Computed values

TaWSSe3 in P3m1, neutral Se-on-S antisite, 24-atom cell, from the pure elements
functional: PET-OMAD-S (machine-learned potential)
remark: doubtful: it includes the strain energy of another functional's geometry
E_f: 0.31 eV